Calculated properties

The reaction C=C + HBr → C(Br)-CH of one molecule with one C=C bond in a-C:H with 36 at.% H (modeled as C96H54) (at one 1.35 Å bond picked for a low transition state, with the attacked C bonded to 1 H and 2 C, and the double bond's other C to 1 H and 2 C at angles of 118° and 125° to the bond, before the molecule comes) was studied in r2SCAN+rVV10 (remark: the glass is a bond-switching model), where its Bader charge on the attacked C atom equals -0.05 e and its Bader net atomic charge of the double bond's other C equals -0.07 e.